Simulation summary

CaLaNi2Si4 (Amm2), +1% biaxial strain in the (100) plane; SevenNet-l3i5 (machine-learned potential); volume per atom: 17.7 A^3/atom
cubic CoNiZnZr (F-43m, cubic), uniaxial strain ∥ [111]: -0.5%; r²SCAN; a-axis lattice constant: 6.014 Å; D_calc: 8.376 g/cm^3; mean nearest-neighbour distance: 2.591 Å; minimum first-shell distance around Zn: 2.588 Å; maximum first-shell Zn–neighbour separation r_max: 2.609 Å; average strain perpendicular to the loading direction: 0.147 %